Calculated properties

* PtSnMoS6 (P3m1): r²SCAN+rVV10 mass per unit volume 5.549 g/cm3, ⟨dNN⟩ 2.457 Å, a 3.497 Å, lattice constant c 17.01 Å, average of the 3 shortest interatomic distances from the S site 2.458 Å